* monoclinic HfO2 [P21/c], N on O's site next to N on O's site, charge -1, spin 1/2, on the O site with 4 Hf at a mean 2.20 Å and the O site with 4 Hf at a mean 2.20 Å, about Ci symmetry: r2SCAN on HSE06 geometries (remark: this charge is never the stable one) summed spin population Σρ(Hf) 0.05 electrons, summed spin population Σρ(N) 0.83 electrons, summed spin population Σρ(O) 0.13 electrons